Compound	Symmetry	Case	Functional	Remark	Result
AlNi$_5$Se$_2$	-	neutral nickel-on-aluminum antisite in a sheet, 32-atom supercell	DFT (PBEsol)	doubtful	work function Φ 4.77 eV
CuPt-ordered In2PAs	R3m	(11-20) surface, 6.3 Å film	PET-MAD-S 1.6 (machine-learned potential)	-	surface formation energy 0.69 J/m²